Simulation summary

Within GGA-PBEsol, Ti4N5 [I4/m, tetragonal] is found to have a calculated band gap of 0.00 eV.
HfTi2CN2 [P3m1, trigonal] was studied in r²SCAN, where its energy of formation equals -1.63 eV per atom.